Within r²SCAN, rhombohedral Ni9LuGd2 (space group No. 160) is found to have a net moment of 0.16 μB/atom. Within optB86b-vdW, stannite CdCu2SiTe4 is found to have a volume of 28.1 Å³/atom. a half-Heusler ZnNiSb(1 1 1) slab was studied in RPA, on RPBE's structures, where its adsorption energy of CO in the RPA equals -1.26 eV. a hexagonal Hg3Gd(21-30) slab (space group No. 194) was studied in r²SCAN, where its surface energy equals 0.73 J/m2. Within r²SCAN, monoclinic FeNiS4 (space group No. 14) is found to have a largest atomic moment of 1.23 μB, a magnetisation of 0.00 T and a lead of parallel spins over the best other order of -60 meV per magnetic atom. The (001) surface of GaNbO4 (space group C2/m) was studied in r²SCAN, where its surface energy equals 0.74 J/m2. hexagonal MoHfSi (space group No. 189) was studied in r²SCAN, where its density equals 10.18 g/cm³, its energy above competing phases equals 81 meV/atom, its cohesive energy equals 6.21 eV/atom and its states at Fermi level equals 0.79 per eV per atom. Within r²SCAN+rVV10, a hexagonal Pb3Sc5(10-10) slab (space group No. 193) is found to have a work function of 4.64 eV. cubic SnCa2 (space group No. 225) was studied in r²SCAN+rVV10, where its shear modulus equals 24 GPa and its Young's modulus equals 57 GPa. Within r²SCAN+U, Na2CoP2O7 (space group P-421m) is found to have a volume of 12.7 Å³/atom. hexagonal Pb2FeHf6 (space group No. 189) was studied in r²SCAN, where its shear modulus equals 50 GPa and its Young's modulus equals 132 GPa. A neutral oxygen vacancy in orthorhombic NiLaB3O7 (space group No. 67) (O-rich limit) was studied in r²SCAN+U, where its defect formation energy equals 6.48 eV. Within r²SCAN, tetragonal MgCs3F5 (space group No. 140) is found to have a density of 4.29 g/cm³, an energy above competing phases of 48 meV/atom and a cohesive energy of 4.09 eV/atom. Ca3TeO6 (space group R-3) was studied in r²SCAN, where its shear modulus equals 51 GPa and its Young's modulus equals 133 GPa. triclinic Sr8Cr7O32Se (space group No. 1) was studied in r²SCAN, where its volume equals 14.3 Å³/atom. Within r²SCAN+rVV10, SrLa2Se4 (space group I-42d) is found to have a bulk modulus of 62 GPa. Within r²SCAN, tetragonal Mo4Ta3Ti2 (space group No. 139) is found to have an energy of formation of -0.14 eV/atom. Within r²SCAN, tetragonal RhDyH2 (space group No. 123) is found to have a volume of 11.4 Å³/atom. Within r²SCAN+U, a triclinic Fe7InP8O32(1 0 -1) slab (space group No. 1) (remark: perhaps lowered by a distortion) is found to have a surface energy of 0.69 J/m2. Within LDA, tetragonal Ta2HfN (space group No. 129) is found to have an energy of formation of -1.01 eV/atom. Within r²SCAN+rVV10, a tetragonal Zr3As(2 1 0) slab (space group No. 86) is found to have a work function of 3.30 eV. a cubic Ga2Ru3La5(1 1 0) slab (space group No. 199) was studied in r²SCAN, where its surface energy equals 1.05 J/m2. Within r²SCAN, monoclinic ZrSc2N3 (space group No. 12) is found to have a shear modulus of 175 GPa and a Young's modulus of 418 GPa. a cubic ZnIrNb(1 1 0) slab (space group No. 216) was studied in r²SCAN, where its surface energy equals 1.16 J/m2.